Calculated properties

1. Lu3Os3Ga8Sb [Pm-3m, No. 221]: r²SCAN0 V/N 17 Å³ per atom